First-principles data

In vacancy near the interface of Al<sub>2</sub>O<sub>3</sub> on cation-terminated In<sub>0.5</sub>Ga<sub>0.5</sub>As(001), 9.3 Å into the In0.5Ga0.5As from interface 2, the lower cation-terminated (001) face of In0.5Ga0.5As against Al2O3, at a site bonded to 4 As, Fermi level at the VBM of In0.5Ga0.5As, against tetragonal In | HISS (remark: one site in one model; the defect moves or rebonds away from this site; not converged with the cell's size; a hybrid's energy for a metal is a doubtful reference; not checked against measurements) | formation energy (charge 0): 4.38 eV
hafnium substituting for aluminum near the interface of amorphous HfO<sub>2</sub> on amorphous Al<sub>2</sub>O<sub>3</sub>, 5.1 Å into the amorphous Al2O3 from interface 1, at a site bonded to 5 O, Fermi level at the VBM of amorphous HfO2, against hcp Hf and fcc Al | DFT (r2SCAN) (remark: one site in one model; not checked against measurements) | formation energy (charge +1): -3.62 eV
atomic Ru adsorbed on Ru/Si-terminated CsCl-type RuSi(110) precovered with 14.4 Si per nm², 0.97 nm² cell | optB88-vdW//rev-vdW-DF2 (remark: the same calculation in rev-vdW-DF2 missed its lab check on clean surfaces) | formation energy (against Ru(s)): -0.39 eV | change in adsorption energy from the clean surface (positive if weaker): -2.16 eV
O interstitial (O_i) near the interface, o-Hf<sub>0.5</sub>Zr<sub>0.5</sub>O<sub>2</sub>(100) on a-SiO<sub>2</sub>, 0.4 Å into the orthorhombic Hf0.5Zr0.5O2 from interface 2, bonded to 1 Hf + 1 Si + 1 Zr at charge +2, bonded to 1 Hf + 1 Si + 1 Zr at charge -2, Fermi level at the VBM of orthorhombic Hf0.5Zr0.5O2, against O2 molecules | HISS (remark: one site in one model; the defect moves or rebonds away from this site; not checked against measurements) | formation energy (charge +1): -1.52 eV | formation energy (charge 0): 0.51 eV | formation energy (charge -1): 4.56 eV | formation energy (charge -2): 6.54 eV